First-principles data

| compound | symmetry | method | shear modulus (Hill average) [GPa] | Young's modulus (Hill average) [GPa] | Poisson's ratio (Hill average) | longitudinal speed of sound in a polycrystal [km/s] | transverse speed of sound in a polycrystal [km/s] | elastic Debye temperature [K] |
|---|---|---|---|---|---|---|---|---|
| Pt5Ag | Cmmm | PET-OMAD-S (machine-learned potential) | 59.74 | 165.2 | 0.382 | 3.982 | 1.739 | 236.1 |